Simulation summary

At the HSE06 level, orthorhombic Nb₄W₂Si₃Ge [#38] shows a DOS near EF (about ±0.4 eV) of 0.460 states/eV per atom.